Simulation summary

CaGe2Mg4 (space group P4_2/mnm, #136) by r²SCAN → per-atom electron population of the occupied Ge(4s) states 1.8, band center ε_4s − EF of occupied Ge states -8.60 eV, per-atom electron population of the occupied Ge(4p) states 4.4, band center ε_4p − EF of occupied Ge states -2.48 eV
Ga5RhSc6 (space group Cmmm, #65) by r²SCAN → per-atom electron population of the occupied Sc(3d) states 1.9, band center ε_3d − EF of occupied Sc states -2.21 eV, per-atom electron population of the occupied Rh(4d) states 8.3, band center ε_4d − EF of occupied Rh states -2.92 eV, per-atom electron population of the occupied Ga(4s) states 1.2, band center ε_4s − EF of occupied Ga states -6.90 eV